Computed values

| Compound | Space group | Case | Method | Remark | Result |
|---|---|---|---|---|---|
| Si(111), with one H on each top Si atom | - | etch step (*Si)SiBr3 + H2O(g) → *SiH + SiBr3(OH)(g) (H2O breaking the last Si-Si back bond), 1.15 nm² cell | transition-state theory on rev-vdW-DF2//r²SCAN+rVV10 | r2SCAN+rVV10 missed its lab check on barriers | log10(r/s⁻¹) for barrier crossing per vacant site from the gas at 1 Torr and 25 °C -24.2; log10(r/s⁻¹) for barrier crossing per vacant site from the gas at 1 Torr and 250 °C -12.8; log10(r/s⁻¹) for barrier crossing per vacant site from the gas at 1 Torr and 600 °C -6.7; log base 10 of the per-second reaction rate constant of the adsorbed species at 25 °C -18.4; log base 10 of the per-second reaction rate constant of the adsorbed species at 250 °C -6.1 |
| AlCu | C2/m | N<sub>i</sub> defect, beta = 125° | RPBE | not checked against measurements | relative formation energy of N (most stable site = 0) under extreme Cu-rich conditions, at which a native defect forms at no energy cost 0.19 eV; relative formation energy of N (most stable site = 0) under extreme Al-rich conditions, at which a native defect forms at no energy cost 0.58 eV; ΔE<sub>f</sub> relative to the most stable N site (midpoint chemical potentials) 0.38 eV |
| gas-phase EI fragmentation pathway SF<sub>2</sub>Cl + e⁻ → SFCl + F⁺ + 2e⁻ | - | - | PBE0-D3(BJ)//ωB97X-D3(BJ) | not checked against measurements | reaction threshold energy from thermochemistry at 0 K 19.68 eV |
| initially bare Al(110), after adsorbing 8.9 S per nm² | - | reaction 1/2 S2(g) → S(surface), 0.90 nm² cell | r²SCAN+rVV10 | this method missed its lab check; a rebuilt layer, which a real surface needn't reach | cumulative average reaction energy up to this coverage, starting from zero -2.70 eV; mean ΔE<sub>rxn</sub> from 6.7 nm⁻² up to this coverage -2.57 eV |